Mo$_{2}$TiSi$_{3}$ in Amm2, No. 38, [010] axis strained uniaxially by -1.5% / r2SCAN / min. optical phonon freq. at Γ (imag. as negative) 112.8 cm⁻¹
Y2SbTe in R-3m / PBEsol / min. optical phonon freq. at Γ (imag. as negative) 119.2 cm⁻¹ / phonon-induced electrical resistivity parallel to the basal plane at 300 K 20.51 μΩ·cm / phonon-induced electrical resistivity in the c direction at 300 K 21.69 μΩ·cm / electron-phonon coupling strength λ 0.300 / electronic mean free path ℓ at 300 K 8.793 nm
Ta$_{3}$Ru$_{4}$Cu in Pmmm, No. 47 / rev-vdW-DF2 (remark: doubtful: it includes the strain energy of another functional's geometry) / heat of formation -0.31 eV per atom
SrRu2S4O2 in C2, +1% biaxial strain in the (001) plane / r2SCAN / maximum first-shell bond length around strontium 2.483 angstrom / lattice strain Δd/d$_{0}$ of the (001) planes -1.231 %
YHBr$_{2}$ in P6$_{3}$/mmc, No. 194, +2.4% isotropic strain within the (0001) plane / rSCAN / calculated energy band gap 3.91 eV
Sr$_{3}$CaSO$_{3}$ in Amm2, No. 38 / HSE06 (remark: doubtful: it includes the strain energy of another functional's geometry) / mixing energy relative to Sr$_{3}$CaO$_{4}$ and Sr$_{3}$CaS$_{4}$ in the Cmmm structure 126.0 meV atom⁻¹
Sr$_{2}$CuO$_{3}$ (distrontium cuprate) in Immm, No. 71, +2.4% isotropic strain within the (001) plane / r2SCAN / min. optical phonon freq. at Γ (imag. as negative) 117.3 cm⁻¹
CoTeI in Pmmn, No. 59 / r2SCAN+rVV10 / calculated energy band gap 0.00 eV